PBEsol+SOC run on ilmenite nickel(II) titanate (R-3, rhombohedral), molybdenum on the titanium site, dopant: Mo, 7.14% (remark: not the ground state; doubtful) finished: net spin magnetic moment per cell = 25.97 μ_B, largest local magnetic moment (spin contribution) = 1.502 μ_B, maximum absolute local orbital moment = 0.145 μ_B
r²SCAN run on RbAuCl4 (C2/c), S substituting for Cl (4-fold site), 1 in 24 finished: net spin magnetic moment per cell = 1 μ_B, largest local magnetic moment (spin contribution) = 0.606 μ_B
r2SCAN+rVV10 run on magnesium aluminate spinel (Fd-3m, cubic), nickel on the magnesium site, 1 out of 8 finished: net spin magnetic moment per cell = 2 μ_B, largest local magnetic moment (spin contribution) = 1.617 μ_B
r2SCAN+rVV10 run on YSeF (yttrium fluoroselenide) (P2_1/m, monoclinic), antimony on the selenium site (site 4 of 4), 1 out of 16 finished: net spin magnetic moment per cell = 1 μ_B, largest local magnetic moment (spin contribution) = 0.422 μ_B
AM05 run on alpha-CaB2H8 (Fddd, orthorhombic), neutral calcium interstitial, periodic cell with 44 atoms (remark: doubtful) finished: net spin magnetic moment per cell = 0.444 μ_B, largest local magnetic moment (spin contribution) = 0.086 μ_B
N12 run on Cu1 Mn1 Pd14 (P4/mmm, tetragonal), zinc on the palladium site (site 4 of 5), 1 out of 28 (remark: doubtful) finished: net spin magnetic moment per cell = 10.6 μ_B
AM05 run on wurtzite InAs (P63mc), Ta substituting for In, 12.5% Ta (remark: doubtful: the moment doesn't fit the electron count, so bands are partly filled on this k-mesh) finished: net spin magnetic moment per cell = 1.759 μ_B, largest local magnetic moment (spin contribution) = 1.139 μ_B
LDA run on pyrite-type GeN2, gold on the germanium site, 1 out of 8 (remark: doubtful) finished: net spin magnetic moment per cell = 0.273 μ_B, largest local magnetic moment (spin contribution) = 0.093 μ_B
r2SCAN+D3(BJ) run on Na1 O2 Tl1 (P6_3/mmc, hexagonal), neutral sodium monovacancy, periodic cell with 32 atoms finished: net spin magnetic moment per cell = 1 μ_B, largest local magnetic moment (spin contribution) = 0.102 μ_B
r2SCAN+rVV10 run on Al1 O6 Y3 (Cmc2_1, orthorhombic), cadmium on the aluminum site, 1 out of 4 finished: net spin magnetic moment per cell = 1 μ_B, largest local magnetic moment (spin contribution) = 0.503 μ_B
r2SCAN-L run on InPO4 (indium phosphate) (I4_1/amd, tetragonal), lead on the indium site, 1 out of 8 finished: net spin magnetic moment per cell = 1 μ_B, largest local magnetic moment (spin contribution) = 0.390 μ_B
r²SCAN run on Cl1 H1 Mn1 O1 (Cmc2_1, orthorhombic), neutral oxygen monovacancy, periodic cell with 32 atoms finished: net spin magnetic moment per cell = 0.000 μ_B, largest local magnetic moment (spin contribution) = 4.393 μ_B
HSE06 run on Al2 As3 Ga1 (P6_3mc, hexagonal), silicon on the arsenic site (next to 4 Al), 1 out of 24 (remark: doubtful: a missing or small moment may come from starting with too little spin, or none) finished: net spin magnetic moment per cell = 0.000 μ_B, largest local magnetic moment (spin contribution) = 0.000 μ_B
r2SCAN+rVV10 run on Br4 Cs3 Rb1 (Cmmm, orthorhombic), selenium on the bromine site (next to 5 Cs and 1 Rb), 1 out of 16 finished: net spin magnetic moment per cell = 1 μ_B, largest local magnetic moment (spin contribution) = 0.857 μ_B
HLE17 run on Ba1 F6 In1 V1 (P3m1, trigonal), neutral copper interstitial, periodic cell with 27 atoms finished: net spin magnetic moment per cell = 7 μ_B, largest local magnetic moment (spin contribution) = 2.245 μ_B
PBEsol run on beta-gallium(III) selenide (Cc, monoclinic), nickel on the gallium site (site 2 of 2), dopant: Ni, 8.33% (remark: doubtful: the moment doesn't fit the electron count, so bands are partly filled on this k-mesh) finished: net spin magnetic moment per cell = 2.778 μ_B, largest local magnetic moment (spin contribution) = 1.148 μ_B
PBEsol+U run on CaVF5 (C2/c), O substituting for F (site 3 of 3), 1 in 20 finished: net spin magnetic moment per cell = 7 μ_B, largest local magnetic moment (spin contribution) = 1.857 μ_B
N12 run on AgInTe2 (silver indium telluride) (I-42d, tetragonal), cobalt on the silver site, 1 out of 8 finished: net spin magnetic moment per cell = 2.072 μ_B, largest local magnetic moment (spin contribution) = 1.581 μ_B
PBEsol run on α-NiMoO4 (C2/m), W substituting for Mo (site 1 of 2), 1 in 4 finished: net spin magnetic moment per cell = 8 μ_B, largest local magnetic moment (spin contribution) = 1.532 μ_B
PBEsol+SOC run on Al4 Ni2 Rh1 Ru1 (P4/mmm, tetragonal), cobalt on the ruthenium site, 1 out of 4 (remark: doubtful) finished: net spin magnetic moment per cell = 1.039 μ_B
r²SCAN run on post-perovskite MgGeO3 (Cmcm), Ru substituting for Ge, 1 in 6 finished: net spin magnetic moment per cell = 2 μ_B
HISS run on Al1 In3 N4 (P3m1, trigonal), tin on the aluminum site (site 2 of 2), dopant: Sn, 25% (remark: doubtful) finished: net spin magnetic moment per cell = 0.129 μ_B, largest local magnetic moment (spin contribution) = 0.044 μ_B
N12 run on Gd3 In1 O6 (R-3, rhombohedral), zinc on the indium site (site 2 of 2), 1 out of 4 finished: net spin magnetic moment per cell = 83 μ_B, largest local magnetic moment (spin contribution) = 6.736 μ_B
N12 run on Ca1 Pb2 Sn1 Te4 (P2/m, monoclinic), neutral tin-on-tellurium antisite defect (next to 1 Ca, 3 Pb and 2 Sn), periodic cell with 32 atoms (remark: doubtful) finished: net spin magnetic moment per cell = 0.296 μ_B, largest local magnetic moment (spin contribution) = 0.039 μ_B